According to r2SCAN, chlorine trapped by the zirconium vacancy in ZrSi2 (#63) (Cl with 3 Zr and 7 Si neighbors, host Si shifted to off-lattice positions) has a shortest Cl-Zr distance of 2.70 Å, a shortest Cl-Si distance of 2.75 Å, a distance of Cl from the nearest ideal Si site (a vacated one) of 0.22 Å and a distance of Cl from the nearest vacated Zr site of 3.0 Å.